Simulation summary

dimerized Si(100) (2×1) fully covered by OH/H pairs, one per dimer, with the OH groups in line along one side of the row, Cl atom (in Cl2P; bonded to P; one of 2 alike) of reacted PCl3 (split into Cl2P (on Si) and Cl (on Si)), coverage 0.85 per nm² by r2SCAN on r2SCAN+rVV10 geometries (remark: the surface is metastable, as it has a lower form; other products may be lower) => ground-state Bader charge of Cl -0.54 e, Q_Bader of Cl (final state, incl. core-hole charge) 0.08 e, gain in QTAIM electron population of the adsorbate due to the core hole (exaggerates the charge transfer) 0.32, spread of the Cl 2p3/2 initial-state shifts across like atoms (highest minus lowest) 0.07 eV